Q: What does BLYP give for CrAg3Se4 (P-43m)?
A: The magnetization M is 0.2 μ_B/atom.

Q: What does WC give for ScReNi4 (F-43m)?
A: The magnetization M is 0.4 μ_B/atom.